DFT results

PBE predicts that a neutral vacant silicon site (Va_Si) in TiSi (Cmmm) (32-atom cell) has a N(E) within ~0.4 eV of EF of 0.694 states/eV per atom.